formula  functional  remark  result
largely disordered Ba3Be on top of amorphous alumina, interfacial oxygen 4.5 nm⁻²  r²SCAN  a learned potential made the glass; this method failed its lab check  effective gate work function φ_m,eff 3.218 eV
calcium hydroxide (0001)/titanium nitride (100) interface  r2SCAN+rVV10  an idealized interface; this method failed its lab check  ion-relaxed inverse interfacial capacitance C_i⁻¹ -3.7 m²/F; interface contribution to EOT (relaxed ions) -1.3 Å
Pd5B2 (11-1)/MgAu (100) interface  r2SCAN+rVV10  -  work of separation W_sep 2.74 J m-2; shortest interatomic distance across the interface 2.43 Å; work function of Pd5B2 minus that of MgAu 1.42 eV
Fd-3m ZrW2(100) on P4/nmm NaMgAs(001)  r2SCAN+rVV10 with HSE06 band edges  this method failed a lab check: a barrier's change between two metals on one substrate  Schottky barrier height for electrons 0.13 eV; Schottky barrier height for holes 1.63 eV